First-principles data

crystal & space group & system & method & remark & result \\
\hline
orthorhombic SnGeSi$_2$O$_8$ & #71 & neutral vacant O site (VO) (next to 1 Ge, 1 Si and 1 Sn), calculated in a cell of 36 atoms & r2SCAN & - & calculated largest gap near E$_F$ 2.716 eV; calculated energy gap between occupied and unoccupied states 2.716 eV \\
ScInGa2Al4O12 & Pm & - & vdW-DF-cx & doubtful: it includes the strain energy of another functional's geometry & formation enthalpy -2.67 eV atom⁻¹ \\
rhombohedral ScNaSTe & #160 & (11$\bar{2}$0) slab, 6.0 Å thin film & BLYP & - & surface energy per unit area 0.44 J/m2 \\
tetragonal HfSi$_4$C$_5$ & #82 & (100) slab, 14.1 Å thin film & r2SCANh & doubtful: the step to a band edge, which was taken from another method's bands, may not hold here & ionisation energy 5.38 eV \\